We ran DFT (r2SCAN) on a Fe atom occupying a Zn lattice site (Fe$_{\mathrm{Zn}}$) in copper zinc silicon selenide [Pmn2$_1$] (1 out of 4) and found that its substitution energy is 0.96 eV. We ran DFT (r2SCAN) on Fe substituting for Rh in RhAuSn2 [P-3m1] (1 in 9) and found that its substitution energy is 1.47 eV.